{"formula": "Cr3MoN2", "sg": "#44", "case": "fixed Ti3MoN2 cell", "xc": "DFT (PBE)", "remark": "doubtful", "DOS near E_F (about ±0.2 eV) [states/eV per atom]": 0.846}